Computed values

We ran HSE06 hybrid DFT on a neutral Sc-on-Ga antisite (next to 8 Ga and 4 Hf) in ScHfGa6 (P4/mmm) (32-atom cell) and found that its average DOS within approximately ±0.4 eV of the Fermi level is 0.316 states/eV per atom. We ran r2SCAN+SOC on Fe2 Li1 Na1 P2 (P4mm) and found that its average DOS within approximately ±0.4 eV of the Fermi level is 0.522 states/eV per atom. We ran r2SCAN+D3(BJ) on Pt1 S6 Ta1 Ti1 (P1) and found that its mean atomic volume is 19.4 Å³/atom. When C1 N6 Nb1 W6 (P3m1) is calculated with r2SCAN meta-GGA, the formation energy per atom is -0.36 eV atom⁻¹. When the (110) surface of Ni5Cu (P4/mmm) (3.5 Å film) is calculated with MEAM (force field), the surface formation energy is 1.81 J/m2. When a (101)-oriented film of Fe8 N1 (about 8 Å thick, with Al for the outermost Fe) is calculated with PBEsol+DMFT, the calculated band gap Eg is 0.00 eV. We ran DFT (PBEsol) on the (110) surface of Al1 Cu2 Pd1 (F-43m) (6.3 Å film) and found that its surface formation energy is 1.62 J/m2. When Cs4TlBi3 (Pmm2) is calculated with r2SCAN meta-GGA, the unit-cell edge length a is 4.852 Å, the lattice parameter b is 6.070 Å and the cell parameter along the c axis is 14.15 Å. When Ir1 Rh5 V2 (Amm2) is calculated with RPA@r2SCAN, the formation energy per atom is -0.44 eV atom⁻¹. When I substituting for Cl (site 1 of 2) in Cs4AuHCl2 (P2/m) (1 in 8) is calculated with optB86b-vdW, the calculated largest gap near EF is 2.299 eV and the calculated energy of the lowest unoccupied state relative to the highest occupied state is 2.299 eV. When Al4 I1 In4 S7 (Cm) (far pair) is calculated with r2SCAN meta-GGA, the average DOS within approximately ±0.4 eV of the Fermi level is 0.052 states/eV per atom. We ran PET-OMAD-S (machine-learned potential) on Pb6 S8 Se1 Sn6 Te3 (Cm) and found that its formation energy per atom is -0.45 eV atom⁻¹. We ran r2SCAN meta-GGA on a neutral Pt vacancy (site 2 of 4) in Sc2TiPt9 (P4/mmm) (24-atom cell) and found that its average DOS within approximately ±0.4 eV of the Fermi level is 0.476 states/eV per atom. When the (10-10) surface of Ag1 Ir1 La2 (R-3m) (12.1 Å film) is calculated with optB88-vdW (remark: doubtful: the cells may differ in a second way, such as a distortion that only some of them made, so their differences needn't come from the stated change), the electron work function is 2.36 eV. We ran MS-PBEl on the (010) surface of Ag4 Se4 Si1 (Cm) (17.6 Å film) and found that its calculated band gap Eg is 0.28 eV. When the (100) surface of In3 Sc1 Zr2 (Cmmm) (8.8 Å film) is calculated with DFT (PBEsol), the electron work function is 3.92 eV. When CoNi2Cu2Al5 (P4mm) is calculated with optPBE-vdW (remark: doubtful: it includes the strain energy of another functional's geometry), the formation energy per atom is -0.45 eV atom⁻¹. We ran DFT (PBEsol) on a lead-for-thallium substitution in Cl6 Li1 Ti1 Tl2 (R-3) (1 in 8) and found that its average DOS within approximately ±0.4 eV of the Fermi level is 0.400 states/eV per atom, its spin polarization near the Fermi level is 99.11 %, its net spin magnetization integrated over the cell is 5 μ_B and its largest atomic spin magnetic moment is 1.044 μ_B. When a scandium-for-niobium substitution in ilmenite-type LiNbO3 (R-3) (1 in 8) is calculated with HSE06 hybrid DFT, the calculated largest gap near EF is 3.522 eV, the calculated energy of the lowest unoccupied state relative to the highest occupied state is 0.587 eV, the net spin magnetization integrated over the cell is 2 μ_B and the largest atomic spin magnetic moment is 0.580 μ_B. Experimentally, undoped LiNbO3 (R3c) has a band gap of 4.0 eV (approximate). When Br5 Cs2 Tl3 (C2/m) is calculated with HSE06 hybrid DFT, the formation energy per atom is -1.36 eV atom⁻¹. When the (110) surface of Al4 Pd1 Si1 (I4_1/amd) (4.2 Å film) is calculated with r2SCAN+SOC (remark: doubtful: it includes the strain energy of another functional's geometry), the surface formation energy is 1.19 J/m2. We ran mBEEF on Cs1 Cu1 Se1 (Cmcm) and found that its average electron effective mass is 0.43 m0. When Al6 Ni1 Zn2 (P-62m) is calculated with DFT-LDA (remark: doubtful: it includes the strain energy of another functional's geometry), the formation energy per atom is -0.17 eV atom⁻¹. We ran HSE12 on the (010) surface of Ge1 Nb2 Ni2 Si1 (Pmc2_1) (7.1 Å film) (remark: doubtful: it includes the strain energy of another functional's geometry) and found that its surface formation energy is 2.65 J/m2. We ran DFT-LDA on the (100) surface of PdAu2Al6 (Immm) (8.5 Å film) and found that its electron work function is 4.63 eV. We ran HSE06 hybrid DFT on the (110) surface of Nb1 Ru3 Ti2 (P4/mmm) (8.7 Å film) and found that its electron work function is 4.61 eV. When the (11-20) surface of Bi1 Pt2 Sn1 (P-6m2) (8.5 Å film) is calculated with optB86b-vdW (remark: doubtful: it includes the strain energy of another functional's geometry), the surface formation energy is 1.01 J/m2. When the (100) surface of Al1 Ca1 Ga1 Zn2 (I-4m2) (4.1 Å film) is calculated with r2SCAN meta-GGA, the average DOS within approximately ±0.2 eV of the Fermi level is 0.624 states/eV per atom. We ran DFT-LDA on Cd1 O8 Sn7 (Pmm2) and found that its calculated band gap Eg is 0.00 eV. When Pb substituting for Co in CsCl-type CoSi (Pm-3m) (1 in 16) is calculated with DFT (PBEsol), the average DOS within approximately ±0.4 eV of the Fermi level is 0.422 states/eV per atom, the net spin magnetization integrated over the cell is 0.000 μ_B and the largest atomic spin magnetic moment is 0.000 μ_B. When the (100) surface of CaPtSiGe2 (I4mm) (8.7 Å film) is calculated with r2SCAN meta-GGA (remark: doubtful), the average DOS within approximately ±0.2 eV of the Fermi level is 0.352 states/eV per atom. When a neutral aluminum-on-arsenic antisite (site 1 of 2) in Al2 As3 In2 N1 (Amm2) (32-atom cell) is calculated with r2SCAN meta-GGA, the average outward displacement of the defect's nearest neighbors is -0.129 Å and the maximum displacement of a host atom from its unrelaxed position is 0.823 Å.